{"formula": "Ba2O6TiZr", "sg": "No. 99", "case": "started as P4mm", "xc": "GGA-PBE", "cell length a [Å]": 5.810, "lattice constant c [Å]": 4.249, "mass density [g/cm^3]": 5.902, "⟨d_NN⟩ [Å]": 2.159, "minimum distance from Ti to any other atom [Å]": 1.804}
{"formula": "tetragonal bismuth chloride oxide", "sg": "No. 129", "xc": "HSE06@PBE", "calculated lowest direct bandgap [eV]": 4.108, "measured": "smallest direct gap = 3.5 eV (298 K, optical absorption)"}
{"formula": "Mg2PdPt", "sg": "No. 225", "case": "-0.5% uniaxial strain along [111]", "xc": "GGA-PBE", "V/N [Å³ per atom]": 16.0}
{"formula": "Mo2SSe3", "case": "sheet", "xc": "rSCAN", "remark": "doubtful", "conduction band minimum below the vacuum level [eV]": 4.36}
{"formula": "O4TiW", "sg": "No. 65", "xc": "CHGNet 0.3.0 (machine-learned potential)", "remark": "doubtful: it relaxed to a cell whose proportions differ from the given one's by over 8%", "V/N [Å³ per atom]": 11.6}
{"formula": "PdNi2ZnSb4", "sg": "P2/m", "case": "+3% biaxial strain in the (100) plane, other dimensions held", "xc": "GGA-PBE", "⟨d_NN⟩ [Å]": 2.667, "shortest Zn–X distance (X in the first shell) [Å]": 2.659, "maximum distance from Zn to its first-shell neighbors [Å]": 2.960}
{"formula": "Au5Br4H", "sg": "No. 139", "xc": "GGA-PBEsol", "remark": "doubtful: it includes the strain energy of another functional's geometry", "formation enthalpy [eV atom⁻¹]": 0.00}
{"formula": "YZrCl2", "case": "sheet, +1.2% biaxial strain in its plane", "xc": "r²SCAN", "remark": "without LO-TO splitting", "highest-frequency Γ mode without LO–TO splitting [cm⁻¹]": 296}
{"formula": "MgO4Sn3", "sg": "No. 25", "xc": "r2SCAN+D3(BJ)", "calculated lowest direct bandgap [eV]": 2.152}
{"formula": "ZnBeSeTe", "sg": "P3m1", "xc": "GGA-PBE", "V/N [Å³ per atom]": 23.1}
{"formula": "AlAsBSb", "sg": "No. 160", "xc": "PBE+D3(BJ)", "bulk elastic modulus [GPa]": 80}
{"formula": "AsBiSeTe2", "case": "sheet", "xc": "LDA", "calculated E_g [eV]": 0.54}
{"formula": "Ba3B2As4", "sg": "P212121", "case": "at 6 GPa", "xc": "revPBE+D3(BJ)", "calculated lowest direct bandgap [eV]": 0.723}
{"formula": "tetragonal rutile tin dioxide", "case": "+2% biaxial strain in the (001) plane", "xc": "PBE+D3(BJ)", "E(ε) − E(0) [meV per atom]": 7.828, "average in-plane stress (tensile positive) [GPa]": 4.805}
{"formula": "O6PbSnSr2", "sg": "No. 25", "xc": "GGA-PBEsol", "mass density [g/cm^3]": 6.879, "⟨d_NN⟩ [Å]": 2.167, "cell length a [Å]": 4.122, "b [Å]": 8.315, "lattice constant c [Å]": 4.205, "⟨d_NN⟩ (Pb site, 6-fold coordination) [Å]": 2.118}
{"formula": "rhabdophane-type cerium(III) phosphate", "xc": "TPSS", "largest local spin magnetic moment μ_spin [μB]": 0.973}
{"formula": "HgSeTeZn", "sg": "No. 156", "xc": "GGA-PBEsol", "mass density [g/cm^3]": 6.912, "⟨d_NN⟩ [Å]": 2.546, "cell length a [Å]": 4.309, "lattice constant c [Å]": 7.060, "⟨d_NN⟩ (Zn site, 4-fold coordination) [Å]": 2.586}
{"formula": "Bi2GaInO6", "sg": "No. 187", "case": "on the lattice of Y2InGaO6", "xc": "GGA-PBEsol", "calculated lowest direct bandgap [eV]": 2.031}
{"formula": "GeSn", "sg": "No. 44", "xc": "LDA", "DOS near E_F (about ±0.2 eV) [states/eV per atom]": 0.092}
{"formula": "HfO8Zr3", "sg": "No. 123", "case": "at 6 GPa", "xc": "r2SCAN+SOC", "hole eff. mass (directional harmonic avg.) [m_e]": 0.717}
{"formula": "CdSe5Zn4", "sg": "No. 119", "xc": "GGA-PBE", "V/N [Å³ per atom]": 24.7}
{"formula": "corundum-type gallium(III) oxide", "xc": "r2SCAN+rVV10", "calculated E_g [eV]": 2.99, "measured": "band gap = 5.1 eV (α, corundum)"}
{"formula": "cadmium indium selenide", "sg": "No. 121", "xc": "GGA-PBE", "V/N [Å³ per atom]": 29.9}
{"formula": "GeN8Si5", "sg": "No. 9", "case": "+2.25% shear strain between [001] and [010]", "xc": "GFN1-xTB (tight binding)", "m_e* [m_e]": 1.16}